DFT results

With r²SCAN + SOC, we obtain for CrMnRu4Ga2 [P4/mmm] a magnetocrystalline anisotropy energy per unit volume of 0.085 MJ/m³ and a magnetocrystalline anisotropy (MCA) of 0.028 meV per magnetic atom. With r2SCAN meta-GGA, we obtain for Sr2Pd6As3 [P-62m] a N_4d(E_F) of Sr in states/(eV·Sr atom) of 0.14, a N_4d(E_F) of Pd in states/(eV·Pd atom) of 0.19, a N_4s(E_F) of As in states/(eV·As atom) of 0.023 and a N_4p(E_F) of As in states/(eV·As atom) of 0.24. Calculations on InGa2Al [P4/mmm] with r2SCAN meta-GGA yield a Bader partial charge averaged over In sites of 0.13 e, a Bader partial charge averaged over Ga sites of -0.35 e and a Bader partial charge averaged over Al sites of 0.57 e. Calculations on LaCu2In2 [C2/m] with r2SCAN meta-GGA yield a lanthanum electric field gradient (V_zz) of 9.92 ×10²¹ V/m², a η of the EFG at La of 0.22, a magnitude of the La quadrupole coupling constant of 49.4 MHz, a highest ν_NQR(La) of 10.5 MHz, a copper electric field gradient (V_zz) of 4.16 ×10²¹ V/m² and a η of the EFG at Cu of 0.25.